When ordered Ge₀.₂₅Si₀.₇₅O₂ (No. 150) (ordering with P321 symmetry, 12% of pairs unlike) is calculated with WC (remark: doubtful: it includes the strain energy of another functional's geometry), the energy of formation is -2.35 eV/atom.